Relaxed structures from a DFT study of these cases:
- a 2-atom Re cluster on bare monoclinic HfO2(-111)
- a single Re adatom on bare monoclinic HfO2(-111)
- a 3-atom Re cluster on bare monoclinic HfO2(-111)
- a 4-atom Re cluster on bare monoclinic HfO2(-111)
- a 5-atom Re cluster on bare monoclinic HfO2(-111)
- a 6-atom Re cluster on bare monoclinic HfO2(-111)

They can include metastable forms and reference structures, such as a clean host or a free molecule. Learned potentials proposed many of the starting structures, and made any amorphous part.

A slab (Hf36O72Re4), relaxed in PBEsol with the first 36 atoms held:
112
Lattice="11.8704 0 0 -4.9449 11.0328 0 0 0 27.3" pbc="T T F"
O 7.924 3.174 2
O 2.319 6.852 2
O -3.286 10.529 2
O 10.59 0.416 2.448
O 4.985 4.093 2.448
O -0.62 7.771 2.448
O 4.385 0.5 2.553
O -1.22 4.177 2.553
O 5.045 7.855 2.553
O 8.164 0.628 2.949
Hf 9.442 2.306 2.904
O 2.559 4.306 2.949
Hf 3.837 5.984 2.904
O -3.046 7.983 2.949
Hf -1.768 9.662 2.904
O 1.771 1.988 3.136
O 8.036 5.665 3.136
O 2.431 9.343 3.136
Hf 3.79 2.556 3.16
Hf -1.815 6.234 3.16
Hf 4.451 9.911 3.16
Hf 6.25 0.095 3.445
Hf 0.579 0.316 3.425
Hf 0.645 3.772 3.445
Hf 6.844 3.994 3.425
Hf 6.91 7.45 3.445
Hf 1.239 7.671 3.425
O 5.826 2.098 3.943
O 0.221 5.776 3.943
O 6.486 9.454 3.943
O -0.571 2.208 4.154
O 5.695 5.886 4.154
O 0.09 9.564 4.154
O 8.513 3.06 4.492
O 2.908 6.738 4.492
O -2.697 10.416 4.492
O 3.732 2.884 5.14
O -1.887 6.568 5.118
O 4.4 10.236 5.13
O 6.637 0.182 5.495
O 1.025 3.813 5.504
O 7.291 7.548 5.493
O 0.25 0.273 5.724
O 6.49 3.938 5.734
O 0.883 7.633 5.72
Hf 5.483 2.025 6.033
Hf -0.131 5.7 6.042
Hf 6.147 9.372 6.023
O 4.216 0.427 6.189
O 4.885 7.786 6.226
Hf -0.285 2.235 6.286
O -1.383 4.094 6.258
Hf 5.989 5.93 6.302
Hf 0.375 9.597 6.271
O 9.625 1.68 6.523
Hf 8.518 3.542 6.492
Hf 2.926 7.185 6.481
Hf -2.663 10.885 6.485
O 4.054 5.337 6.556
O -1.566 9.053 6.585
Hf 8.383 0.101 6.72
Hf -2.843 7.437 6.74
Hf 2.782 3.776 6.755
O 8.014 5.523 7.041
O 2.437 9.186 7.023
O 1.773 1.83 7.108
O 1.64 5.593 7.177
O 7.212 1.911 7.287
O -3.984 9.291 7.288
O -1.151 6.612 7.575
O 5.218 10.302 7.623
O 4.537 2.864 7.673
O -0.32 2.471 8.348
O 5.954 6.333 8.326
O 0.463 10.143 8.297
O 8.804 3.526 8.597
O 3.244 7.24 8.602
O -2.355 10.93 8.635
O 3.101 11.023 8.806
O 2.458 3.678 8.852
O -3.204 7.347 8.851
Hf 2.207 9.085 9.211
Hf 1.488 1.742 9.288
Hf 7.599 1.96 9.346
O -0.105 5.035 9.28
O 0.748 7.521 9.282
Hf -3.601 9.363 9.34
Hf 7.566 5.468 9.388
Hf 1.908 5.688 9.354
Hf -1.243 6.834 9.6
Hf 5.188 10.625 9.586
Hf 4.485 3.159 9.657
O 6.496 3.721 9.699
O 0.297 0.15 9.802
Hf -1.314 3.479 9.78
O 6.369 8.859 9.815
Hf -0.505 10.706 9.894
O 5.744 1.354 9.975
Hf 4.999 7.19 9.958
O 9.467 1.601 10.242
O -1.752 8.957 10.216
O 3.289 1.61 10.328
O 4.124 5.178 10.28
O 9.468 5.292 10.314
O 3.991 9.137 10.254
O 6.6 6.346 10.818
O 0.976 9.529 10.831
O 0.431 2.86 10.868
Re 1.133 7.399 11.432
Re 0.988 4.604 11.662
Re 2.91 5.92 11.885
Re 0.37 6.179 13.195

A slab (Hf36O72Re4), relaxed in rev-vdW-DF2 with the first 36 atoms held:
112
Lattice="11.8704 0 0 -4.9449 11.0328 0 0 0 27.3" pbc="T T F"
O 7.924 3.174 2
O 2.319 6.852 2
O -3.286 10.529 2
O 10.59 0.416 2.448
O 4.985 4.093 2.448
O -0.62 7.771 2.448
O 4.385 0.5 2.553
O -1.22 4.177 2.553
O 5.045 7.855 2.553
O 8.164 0.628 2.949
Hf 9.442 2.306 2.904
O 2.559 4.306 2.949
Hf 3.837 5.984 2.904
O -3.046 7.983 2.949
Hf -1.768 9.662 2.904
O 1.771 1.988 3.136
O 8.036 5.665 3.136
O 2.431 9.343 3.136
Hf 3.79 2.556 3.16
Hf -1.815 6.234 3.16
Hf 4.451 9.911 3.16
Hf 6.25 0.095 3.445
Hf 0.579 0.316 3.425
Hf 0.645 3.772 3.445
Hf 6.844 3.994 3.425
Hf 6.91 7.45 3.445
Hf 1.239 7.671 3.425
O 5.826 2.098 3.943
O 0.221 5.776 3.943
O 6.486 9.454 3.943
O -0.571 2.208 4.154
O 5.695 5.886 4.154
O 0.09 9.564 4.154
O 8.513 3.06 4.492
O 2.908 6.738 4.492
O -2.697 10.416 4.492
O -1.89 6.568 5.13
O 4.393 10.233 5.146
O 3.728 2.886 5.155
O 6.642 0.181 5.51
O 1.031 3.814 5.518
O 7.291 7.549 5.506
O 0.245 0.27 5.744
O 0.881 7.63 5.741
O 6.487 3.935 5.755
Hf 6.146 9.375 6.046
Hf 5.483 2.027 6.053
Hf -0.127 5.703 6.064
O 4.214 0.427 6.21
Hf -0.285 2.233 6.31
O -1.382 4.093 6.283
Hf 5.99 5.928 6.328
O 4.882 7.785 6.26
Hf 0.375 9.597 6.295
O 9.621 1.672 6.536
Hf 8.517 3.536 6.514
Hf 2.923 7.174 6.508
Hf -2.666 10.881 6.505
O 4.054 5.33 6.576
O -1.569 9.05 6.6
Hf 8.38 0.091 6.75
Hf 2.777 3.767 6.788
Hf -2.846 7.43 6.762
O 1.773 1.826 7.137
O 8.019 5.519 7.067
O 2.435 9.179 7.062
O 1.636 5.587 7.223
O 7.206 1.906 7.326
O -3.991 9.286 7.326
O -1.145 6.622 7.603
O 4.539 2.854 7.715
O 5.223 10.297 7.669
O 0.446 10.128 8.342
O -0.331 2.44 8.392
O 5.951 6.314 8.371
O 8.816 3.52 8.633
O 3.235 7.229 8.655
O -2.357 10.923 8.671
O 2.45 3.665 8.902
O -3.205 7.335 8.892
O 3.099 11.016 8.852
Hf 1.484 1.731 9.341
O -0.115 5.027 9.29
Hf 2.194 9.08 9.265
Hf 7.6 1.954 9.4
Hf 7.571 5.464 9.449
Hf 1.894 5.668 9.432
O 0.746 7.512 9.352
Hf -3.606 9.353 9.393
Hf -1.24 6.824 9.64
Hf 5.181 10.615 9.648
Hf 4.484 3.149 9.711
Hf -1.309 3.472 9.839
O 6.5 3.716 9.76
O 0.296 0.138 9.885
O 6.359 8.84 9.853
O 5.744 1.344 10.033
Hf 4.992 7.174 10.014
Hf -0.512 10.7 9.959
O 9.461 1.597 10.32
O 4.116 5.159 10.332
O -1.76 8.947 10.289
O 3.975 9.13 10.333
O 3.28 1.599 10.406
O 9.473 5.283 10.394
O 0.438 2.858 10.935
O 6.602 6.338 10.889
O 0.977 9.536 10.902
Re 1.123 7.383 11.552
Re 1.019 4.571 11.804
Re 2.933 5.92 11.98
Re 0.376 6.175 13.334

A slab (Hf36O72Re5, net moment 1 μB), relaxed in r2SCAN+rVV10 with the first 36 atoms held:
113
Lattice="11.8704 0 0 -4.9449 11.0328 0 0 0 27.3" pbc="T T F"
O 7.924 3.174 2
O 2.319 6.852 2
O -3.286 10.529 2
O 10.59 0.416 2.448
O 4.985 4.093 2.448
O -0.62 7.771 2.448
O 4.385 0.5 2.553
O -1.22 4.177 2.553
O 5.045 7.855 2.553
O 8.164 0.628 2.949
Hf 9.442 2.306 2.904
O 2.559 4.306 2.949
Hf 3.837 5.984 2.904
O -3.046 7.983 2.949
Hf -1.768 9.662 2.904
O 1.771 1.988 3.136
O 8.036 5.665 3.136
O 2.431 9.343 3.136
Hf 3.79 2.556 3.16
Hf -1.815 6.234 3.16
Hf 4.451 9.911 3.16
Hf 6.25 0.095 3.445
Hf 0.579 0.316 3.425
Hf 0.645 3.772 3.445
Hf 6.844 3.994 3.425
Hf 6.91 7.45 3.445
Hf 1.239 7.671 3.425
O 5.826 2.098 3.943
O 0.221 5.776 3.943
O 6.486 9.454 3.943
O -0.571 2.208 4.154
O 5.695 5.886 4.154
O 0.09 9.564 4.154
O 8.513 3.06 4.492
O 2.908 6.738 4.492
O -2.697 10.416 4.492
O 3.735 2.879 5.135
O -1.885 6.553 5.126
O 4.385 10.212 5.137
O 6.628 0.178 5.498
O 1.025 3.823 5.506
O 7.289 7.534 5.494
O 0.229 0.257 5.725
O 6.499 3.932 5.734
O 0.881 7.632 5.713
Hf 5.48 2.021 6.039
Hf 6.141 9.375 6.037
Hf -0.123 5.712 6.062
O 4.217 0.427 6.236
Hf -0.286 2.225 6.287
O -1.367 4.091 6.291
Hf 5.998 5.906 6.28
O 4.897 7.781 6.286
Hf 0.366 9.587 6.277
O 9.616 1.663 6.515
Hf 8.541 3.516 6.479
Hf 2.925 7.208 6.5
O -1.591 9.053 6.543
Hf -2.676 10.881 6.481
O 4.06 5.353 6.572
Hf 8.365 0.067 6.736
Hf 2.784 3.773 6.745
Hf -2.835 7.434 6.745
O 8.073 5.495 7.034
O 2.403 9.194 7.04
O 1.755 1.822 7.07
O 1.66 5.623 7.184
O 7.216 1.906 7.291
O -4 9.267 7.291
O -1.102 6.698 7.593
O 5.199 10.309 7.646
O 4.537 2.879 7.655
O 6.067 6.233 8.302
O 0.379 9.989 8.329
O -0.361 2.391 8.357
O 8.784 3.549 8.617
O -2.449 10.906 8.62
O 3.227 7.362 8.67
O 2.411 3.586 8.801
O 3.075 10.997 8.827
O -3.219 7.315 8.87
O -0.124 5.022 9.188
Hf 1.447 1.732 9.3
Hf 7.577 1.958 9.344
Hf 7.669 5.358 9.32
Hf -3.638 9.346 9.344
Hf 1.908 5.595 9.37
Hf 2.058 9.125 9.369
Hf -1.223 6.829 9.635
O 0.747 7.449 9.615
Hf 5.157 10.683 9.62
Hf 4.462 3.105 9.657
O 6.268 8.828 9.687
O 5.689 1.367 9.819
Hf -1.252 3.486 9.807
O 6.501 3.713 9.755
Hf 5.034 7.195 9.778
O 0.255 0.109 9.88
O 4.077 5.189 9.897
Hf -0.575 10.731 9.912
O 9.452 1.604 10.242
O -1.802 8.952 10.239
O 3.248 1.562 10.336
O 9.494 5.271 10.361
O 3.896 9.364 10.601
O 0.932 9.839 10.843
O 0.427 2.873 10.85
O 6.658 6.27 10.885
Re 1.419 6.864 11.615
Re 1.268 4.54 11.81
Re 3.475 5.483 11.82
Re 3.827 7.941 12.067
Re 5.545 6.444 12.558

A slab (Hf36O72Re5, net moment 1 μB), relaxed in r2SCAN+rVV10 with the first 36 atoms held:
113
Lattice="11.8704 0 0 -4.9449 11.0328 0 0 0 27.3" pbc="T T F"
O 7.924 3.174 2
O 2.319 6.852 2
O -3.286 10.529 2
O 10.59 0.416 2.448
O 4.985 4.093 2.448
O -0.62 7.771 2.448
O 4.385 0.5 2.553
O -1.22 4.177 2.553
O 5.045 7.855 2.553
O 8.164 0.628 2.949
Hf 9.442 2.306 2.904
O 2.559 4.306 2.949
Hf 3.837 5.984 2.904
O -3.046 7.983 2.949
Hf -1.768 9.662 2.904
O 1.771 1.988 3.136
O 8.036 5.665 3.136
O 2.431 9.343 3.136
Hf 3.79 2.556 3.16
Hf -1.815 6.234 3.16
Hf 4.451 9.911 3.16
Hf 6.25 0.095 3.445
Hf 0.579 0.316 3.425
Hf 0.645 3.772 3.445
Hf 6.844 3.994 3.425
Hf 6.91 7.45 3.445
Hf 1.239 7.671 3.425
O 5.826 2.098 3.943
O 0.221 5.776 3.943
O 6.486 9.454 3.943
O -0.571 2.208 4.154
O 5.695 5.886 4.154
O 0.09 9.564 4.154
O 8.513 3.06 4.492
O 2.908 6.738 4.492
O -2.697 10.416 4.492
O 3.706 2.886 5.095
O -1.875 6.554 5.137
O 4.406 10.252 5.143
O 6.636 0.134 5.504
O 1.005 3.866 5.483
O 7.309 7.529 5.509
O 0.234 0.257 5.735
O 6.499 3.96 5.722
O 0.903 7.636 5.728
Hf -0.129 5.703 6.025
Hf 6.148 9.391 6.043
Hf 5.48 2.024 6.054
O 4.222 0.413 6.239
O 4.888 7.792 6.176
Hf -0.271 2.238 6.285
O -1.371 4.104 6.286
Hf 5.983 5.912 6.276
Hf 0.377 9.597 6.294
O 9.677 1.657 6.542
Hf 8.538 3.483 6.514
Hf 2.954 7.228 6.458
O -1.588 9.032 6.546
Hf -2.669 10.898 6.5
O 4.034 5.399 6.568
Hf 2.756 3.774 6.685
Hf -2.831 7.446 6.742
Hf 8.391 0.113 6.768
O 1.754 1.844 7.036
O 8.063 5.48 7.069
O 2.466 9.205 7.068
O 7.256 1.914 7.173
O 1.618 5.625 7.255
O -3.977 9.283 7.311
O 4.445 3.014 7.482
O -1.056 6.619 7.636
O 5.211 10.226 7.689
O -0.305 2.591 8.345
O 6.075 6.481 8.291
O 0.374 9.788 8.353
O 3.247 7.263 8.596
O 8.807 3.45 8.691
O -2.354 10.952 8.666
O 2.359 3.664 8.808
O -3.167 7.33 8.84
O 8.091 0.045 8.874
O 5.363 1.33 8.978
O 6.312 3.875 9.209
Hf 7.793 5.361 9.237
Hf 2.173 9.055 9.228
Hf 1.969 5.691 9.292
Hf 1.377 1.783 9.384
Hf 7.227 1.968 9.413
Hf -3.579 9.332 9.357
Hf 4.348 3.321 9.509
Hf -1.109 6.92 9.601
O 0.264 0.058 9.687
O 0.944 7.456 9.746
Hf 5.179 10.524 9.681
O 0.075 5.133 9.753
Hf -1.204 3.464 9.916
Hf 5.089 7.087 9.865
Hf -0.567 10.831 9.856
O 6.429 8.734 9.978
O 3.818 5.331 10.158
O -1.721 8.937 10.243
O -2.29 5.39 10.284
O 3.975 8.958 10.313
O 3.275 1.708 10.509
O 9.856 1.435 10.554
O 0.404 2.679 10.802
O 1.155 9.922 10.839
O 6.513 5.904 10.85
Re 6.537 3.907 11.579
Re 8.369 1.933 11.811
Re 6.559 0.465 11.877
Re 4.928 2.054 11.891
Re 6.799 2.77 13.493

A slab (Hf36O72Re5, net moment 1 μB), relaxed in r2SCAN+rVV10 with the first 36 atoms held:
113
Lattice="11.8704 0 0 -4.9449 11.0328 0 0 0 27.3" pbc="T T F"
O 7.924 3.174 2
O 2.319 6.852 2
O -3.286 10.529 2
O 10.59 0.416 2.448
O 4.985 4.093 2.448
O -0.62 7.771 2.448
O 4.385 0.5 2.553
O -1.22 4.177 2.553
O 5.045 7.855 2.553
O 8.164 0.628 2.949
Hf 9.442 2.306 2.904
O 2.559 4.306 2.949
Hf 3.837 5.984 2.904
O -3.046 7.983 2.949
Hf -1.768 9.662 2.904
O 1.771 1.988 3.136
O 8.036 5.665 3.136
O 2.431 9.343 3.136
Hf 3.79 2.556 3.16
Hf -1.815 6.234 3.16
Hf 4.451 9.911 3.16
Hf 6.25 0.095 3.445
Hf 0.579 0.316 3.425
Hf 0.645 3.772 3.445
Hf 6.844 3.994 3.425
Hf 6.91 7.45 3.445
Hf 1.239 7.671 3.425
O 5.826 2.098 3.943
O 0.221 5.776 3.943
O 6.486 9.454 3.943
O -0.571 2.208 4.154
O 5.695 5.886 4.154
O 0.09 9.564 4.154
O 8.513 3.06 4.492
O 2.908 6.738 4.492
O -2.697 10.416 4.492
O 3.733 2.902 5.116
O -1.863 6.572 5.136
O 4.382 10.252 5.14
O 6.643 0.158 5.514
O 1.029 3.86 5.494
O 7.302 7.522 5.498
O 0.23 0.258 5.732
O 6.489 3.951 5.731
O 0.909 7.644 5.737
Hf 5.499 2.022 6.048
Hf -0.117 5.702 6.03
Hf 6.118 9.388 6.048
O 4.216 0.419 6.203
O -1.376 4.118 6.223
O 4.865 7.775 6.162
Hf -0.283 2.237 6.273
Hf 5.977 5.917 6.277
Hf 0.382 9.611 6.282
O 9.652 1.679 6.54
Hf 8.534 3.516 6.491
Hf 2.936 7.237 6.489
Hf -2.675 10.887 6.478
O 4.038 5.36 6.601
O -1.573 9.02 6.556
Hf 2.774 3.752 6.725
Hf -2.837 7.434 6.727
Hf 8.414 0.104 6.813
O 1.749 1.836 7.044
O 8.04 5.507 7.056
O 7.238 1.938 7.245
O 2.416 9.226 7.153
O 1.605 5.612 7.274
O -3.992 9.248 7.282
O 4.422 2.83 7.6
O -1.063 6.587 7.669
O 5.18 10.197 7.656
O -0.331 2.604 8.3
O 6.074 6.515 8.272
O 0.342 10.002 8.327
O 8.921 3.621 8.627
O 3.239 7.212 8.576
O -2.394 10.885 8.582
O 2.374 3.698 8.842
O 8.181 0.132 8.942
O -3.149 7.345 8.852
O 6.286 3.936 9.2
Hf 1.345 1.738 9.3
Hf 7.737 5.46 9.282
Hf 2.019 5.722 9.311
Hf -3.619 9.334 9.318
Hf 7.553 2.204 9.426
Hf 2.069 9.252 9.376
O 0.233 0.042 9.586
O 5.585 1.443 9.581
Hf 4.343 3.19 9.614
Hf -1.099 7.008 9.625
O 0.926 7.581 9.719
Hf 5 7.102 9.82
Hf 5.178 10.4 9.791
Hf -0.66 10.845 9.831
Hf -1.072 3.635 9.889
O 0.111 5.272 9.87
O 6.393 8.708 9.934
O 3.822 5.301 10.236
O -1.732 8.987 10.247
O 3.193 1.607 10.304
O 3.882 8.881 10.314
O -2.3 5.516 10.475
O 0.364 2.631 10.744
O 6.42 6.075 10.839
O 1.042 10.273 10.847
Re 6.395 4.095 11.492
O 10.078 0.266 11.562
Re 6.412 1.343 11.658
Re 8.716 3.926 11.767
Re 8.766 1.555 11.857
Re 6.995 2.873 13.361

A slab (Hf36O72Re5, net moment 1 μB), relaxed in PBEsol with the first 36 atoms held:
113
Lattice="11.8704 0 0 -4.9449 11.0328 0 0 0 27.3" pbc="T T F"
O 7.924 3.174 2
O 2.319 6.852 2
O -3.286 10.529 2
O 10.59 0.416 2.448
O 4.985 4.093 2.448
O -0.62 7.771 2.448
O 4.385 0.5 2.553
O -1.22 4.177 2.553
O 5.045 7.855 2.553
O 8.164 0.628 2.949
Hf 9.442 2.306 2.904
O 2.559 4.306 2.949
Hf 3.837 5.984 2.904
O -3.046 7.983 2.949
Hf -1.768 9.662 2.904
O 1.771 1.988 3.136
O 8.036 5.665 3.136
O 2.431 9.343 3.136
Hf 3.79 2.556 3.16
Hf -1.815 6.234 3.16
Hf 4.451 9.911 3.16
Hf 6.25 0.095 3.445
Hf 0.579 0.316 3.425
Hf 0.645 3.772 3.445
Hf 6.844 3.994 3.425
Hf 6.91 7.45 3.445
Hf 1.239 7.671 3.425
O 5.826 2.098 3.943
O 0.221 5.776 3.943
O 6.486 9.454 3.943
O -0.571 2.208 4.154
O 5.695 5.886 4.154
O 0.09 9.564 4.154
O 8.513 3.06 4.492
O 2.908 6.738 4.492
O -2.697 10.416 4.492
O 3.735 2.876 5.133
O -1.886 6.555 5.125
O 4.385 10.214 5.136
O 6.627 0.179 5.497
O 1.022 3.823 5.503
O 7.288 7.535 5.493
O 0.23 0.258 5.721
O 6.501 3.932 5.731
O 0.883 7.633 5.707
Hf 5.479 2.016 6.032
Hf 6.138 9.371 6.03
Hf -0.128 5.709 6.052
O 4.214 0.425 6.232
Hf -0.283 2.228 6.285
O -1.372 4.09 6.282
Hf 6.001 5.908 6.279
O 4.895 7.779 6.277
Hf 0.37 9.589 6.275
O 9.618 1.664 6.523
Hf 8.537 3.515 6.48
Hf 2.922 7.21 6.499
O -1.59 9.055 6.547
Hf -2.68 10.88 6.48
O 4.062 5.355 6.572
Hf 8.367 0.068 6.74
Hf 2.786 3.777 6.742
Hf -2.835 7.438 6.749
O 8.071 5.495 7.036
O 2.399 9.195 7.04
O 1.75 1.822 7.068
O 1.659 5.62 7.17
O 7.218 1.903 7.289
O -4 9.267 7.287
O 4.537 2.877 7.646
O -1.104 6.695 7.589
O 5.196 10.301 7.643
O 6.07 6.241 8.301
O 0.382 9.994 8.326
O -0.356 2.417 8.353
O 8.78 3.555 8.621
O -2.45 10.912 8.618
O 3.228 7.364 8.669
O 2.413 3.588 8.791
O 3.075 10.994 8.83
O -3.222 7.319 8.868
O -0.128 5.03 9.182
Hf 1.449 1.736 9.29
Hf 7.582 1.96 9.339
Hf 7.663 5.354 9.319
Hf 1.901 5.601 9.347
Hf -3.636 9.354 9.337
Hf 2.057 9.121 9.373
Hf 4.46 3.1 9.646
Hf -1.235 6.83 9.629
O 0.741 7.447 9.612
Hf 5.155 10.681 9.614
O 6.272 8.836 9.705
O 5.692 1.368 9.824
Hf -1.247 3.493 9.81
O 6.497 3.71 9.754
Hf 5.041 7.197 9.788
O 0.25 0.119 9.862
O 4.074 5.192 9.874
Hf -0.573 10.731 9.905
O 9.458 1.604 10.229
O -1.805 8.955 10.231
O 3.252 1.563 10.325
O 9.491 5.275 10.356
O 3.893 9.37 10.61
O 0.439 2.879 10.848
O 0.921 9.831 10.842
O 6.66 6.262 10.9
Re 1.406 6.876 11.588
Re 1.27 4.546 11.785
Re 3.46 5.506 11.774
Re 3.812 7.95 12.051
Re 5.514 6.436 12.533

A slab (Hf36O72Re5, net moment 1 μB), relaxed in rev-vdW-DF2 with the first 36 atoms held:
113
Lattice="11.8704 0 0 -4.9449 11.0328 0 0 0 27.3" pbc="T T F"
O 7.924 3.174 2
O 2.319 6.852 2
O -3.286 10.529 2
O 10.59 0.416 2.448
O 4.985 4.093 2.448
O -0.62 7.771 2.448
O 4.385 0.5 2.553
O -1.22 4.177 2.553
O 5.045 7.855 2.553
O 8.164 0.628 2.949
Hf 9.442 2.306 2.904
O 2.559 4.306 2.949
Hf 3.837 5.984 2.904
O -3.046 7.983 2.949
Hf -1.768 9.662 2.904
O 1.771 1.988 3.136
O 8.036 5.665 3.136
O 2.431 9.343 3.136
Hf 3.79 2.556 3.16
Hf -1.815 6.234 3.16
Hf 4.451 9.911 3.16
Hf 6.25 0.095 3.445
Hf 0.579 0.316 3.425
Hf 0.645 3.772 3.445
Hf 6.844 3.994 3.425
Hf 6.91 7.45 3.445
Hf 1.239 7.671 3.425
O 5.826 2.098 3.943
O 0.221 5.776 3.943
O 6.486 9.454 3.943
O -0.571 2.208 4.154
O 5.695 5.886 4.154
O 0.09 9.564 4.154
O 8.513 3.06 4.492
O 2.908 6.738 4.492
O -2.697 10.416 4.492
O 3.729 2.877 5.15
O -1.889 6.553 5.139
O 4.38 10.211 5.151
O 6.631 0.18 5.511
O 1.027 3.825 5.519
O 7.291 7.536 5.506
O 0.226 0.254 5.741
O 0.88 7.628 5.729
O 6.496 3.928 5.751
Hf 5.478 2.019 6.054
Hf -0.125 5.711 6.074
Hf 6.138 9.373 6.052
O 4.212 0.423 6.258
Hf -0.285 2.226 6.309
O -1.372 4.089 6.311
Hf 5.999 5.908 6.303
O 4.891 7.777 6.305
Hf 0.369 9.588 6.3
O 9.614 1.658 6.533
Hf 8.534 3.508 6.5
Hf 2.918 7.2 6.523
Hf -2.684 10.873 6.501
O 4.058 5.347 6.593
O -1.592 9.047 6.562
Hf 8.364 0.059 6.767
Hf 2.78 3.766 6.777
Hf -2.837 7.427 6.775
O 1.749 1.818 7.099
O 8.069 5.491 7.061
O 2.399 9.188 7.071
O 1.651 5.615 7.225
O 7.21 1.897 7.328
O -4.007 9.258 7.326
O -1.099 6.688 7.629
O 4.538 2.868 7.691
O 5.203 10.301 7.683
O 6.056 6.225 8.342
O -0.371 2.387 8.397
O 0.368 9.977 8.373
O 8.783 3.546 8.654
O 3.225 7.357 8.717
O -2.45 10.901 8.655
O 2.407 3.577 8.847
O -3.224 7.305 8.911
O 3.073 10.986 8.872
O -0.13 5.014 9.248
Hf 1.442 1.722 9.348
Hf 7.575 1.951 9.392
Hf 7.66 5.349 9.371
Hf 1.9 5.59 9.424
Hf 2.052 9.116 9.426
Hf -3.643 9.34 9.391
Hf 4.454 3.09 9.706
Hf -1.236 6.818 9.685
O 0.739 7.44 9.677
O 6.264 8.819 9.747
Hf 5.151 10.672 9.672
O 6.495 3.703 9.82
Hf 5.03 7.18 9.85
O 0.251 0.103 9.943
O 5.685 1.353 9.875
Hf -1.259 3.472 9.872
O 4.072 5.179 9.954
Hf -0.585 10.718 9.972
O 9.443 1.597 10.309
O -1.816 8.943 10.308
O 3.239 1.549 10.406
O 9.486 5.259 10.432
O 3.887 9.359 10.672
O 0.432 2.857 10.914
O 0.927 9.827 10.912
O 6.669 6.261 10.957
Re 1.403 6.862 11.689
Re 1.271 4.522 11.89
Re 3.468 5.488 11.883
Re 3.832 7.941 12.15
Re 5.544 6.423 12.629

A slab (Hf36O72Re5, net moment 1 μB), relaxed in PBEsol with the first 36 atoms held:
113
Lattice="11.8704 0 0 -4.9449 11.0328 0 0 0 27.3" pbc="T T F"
O 7.924 3.174 2
O 2.319 6.852 2
O -3.286 10.529 2
O 10.59 0.416 2.448
O 4.985 4.093 2.448
O -0.62 7.771 2.448
O 4.385 0.5 2.553
O -1.22 4.177 2.553
O 5.045 7.855 2.553
O 8.164 0.628 2.949
Hf 9.442 2.306 2.904
O 2.559 4.306 2.949
Hf 3.837 5.984 2.904
O -3.046 7.983 2.949
Hf -1.768 9.662 2.904
O 1.771 1.988 3.136
O 8.036 5.665 3.136
O 2.431 9.343 3.136
Hf 3.79 2.556 3.16
Hf -1.815 6.234 3.16
Hf 4.451 9.911 3.16
Hf 6.25 0.095 3.445
Hf 0.579 0.316 3.425
Hf 0.645 3.772 3.445
Hf 6.844 3.994 3.425
Hf 6.91 7.45 3.445
Hf 1.239 7.671 3.425
O 5.826 2.098 3.943
O 0.221 5.776 3.943
O 6.486 9.454 3.943
O -0.571 2.208 4.154
O 5.695 5.886 4.154
O 0.09 9.564 4.154
O 8.513 3.06 4.492
O 2.908 6.738 4.492
O -2.697 10.416 4.492
O 3.703 2.882 5.095
O -1.875 6.554 5.136
O 4.405 10.247 5.142
O 6.634 0.134 5.502
O 1.003 3.866 5.481
O 7.307 7.53 5.508
O 0.236 0.257 5.732
O 6.499 3.958 5.717
O 0.904 7.636 5.724
Hf 5.476 2.019 6.047
Hf -0.133 5.698 6.018
Hf 6.146 9.387 6.038
O 4.219 0.41 6.234
O 4.887 7.789 6.178
Hf -0.27 2.24 6.283
O -1.374 4.101 6.281
Hf 5.987 5.913 6.273
Hf 0.381 9.598 6.293
O 9.678 1.657 6.538
Hf 8.532 3.482 6.512
Hf 2.949 7.226 6.457
Hf -2.674 10.896 6.5
O 4.034 5.401 6.566
O -1.585 9.033 6.551
Hf 2.755 3.778 6.685
Hf -2.83 7.447 6.744
Hf 8.394 0.115 6.77
O 1.749 1.845 7.037
O 8.06 5.479 7.064
O 2.465 9.204 7.068
O 7.253 1.909 7.166
O 1.617 5.625 7.25
O -3.975 9.281 7.307
O 4.446 3.022 7.476
O -1.059 6.613 7.629
O 5.212 10.226 7.683
O -0.311 2.595 8.345
O 6.075 6.477 8.291
O 0.386 9.804 8.352
O 3.248 7.263 8.595
O 8.801 3.442 8.684
O -2.356 10.956 8.671
O 2.349 3.663 8.803
O -3.17 7.325 8.838
O 8.098 0.045 8.873
O 5.344 1.332 8.962
O 6.298 3.877 9.208
Hf 7.795 5.352 9.235
Hf 2.178 9.052 9.222
Hf 1.965 5.694 9.286
Hf 1.37 1.781 9.38
Hf 7.209 1.969 9.397
Hf -3.575 9.331 9.352
Hf 4.335 3.331 9.502
Hf -1.112 6.917 9.591
O 0.264 0.051 9.685
O 0.939 7.46 9.729
Hf 5.181 10.516 9.677
O 0.076 5.136 9.771
Hf -1.21 3.461 9.922
Hf 5.091 7.082 9.862
Hf -0.565 10.828 9.856
O 6.432 8.73 9.981
O 3.809 5.332 10.152
O -1.72 8.932 10.231
O -2.286 5.387 10.274
O 3.981 8.951 10.306
O 3.278 1.712 10.518
O 9.878 1.415 10.579
O 0.401 2.676 10.799
O 1.154 9.9 10.85
O 6.503 5.888 10.856
Re 6.547 3.897 11.535
Re 6.568 0.454 11.847
Re 8.373 1.938 11.779
Re 4.932 2.042 11.85
Re 6.786 2.739 13.453
